Simulation summary

NO on CH3-passivated amorphous SiO2 with 4.1 Si-bound CH3 groups per square nanometre (coverage 0.69 per nm², reacted: CH3NO (with CH3 from the surface, on Si)) was studied in HSE06-D3//r²SCAN+rVV10 (remark: not checked against measurements; one small patch, and a learned potential made the glass; other products may be lower), where its reactive adsorption energy from the gas (negative if exothermic) equals -0.83 eV.

Br2 on Si(111) whose top Si atoms each carry one H (coverage 0.87 per nm², reacted: split into 2 × Br (on Si), 1 Br-Br bond opened) was studied in HSE06-D3//r²SCAN+rVV10 (remark: not checked against measurements; other products may be lower), where its reactive adsorption energy from the gas (negative if exothermic) equals -2.05 eV.